We ran r²SCAN+rVV10 on the ligand transfer Cl* + HBr → Br* + HCl, which hands Br to a top Ni atom (originally bonded to 5 Cl) on NiCl₂ (101̄4) surface (simulation cell with a 1.44 nm² cross-section parallel to the surface) and found that its new bromine–nickel bond length in the product is 2.53 Å.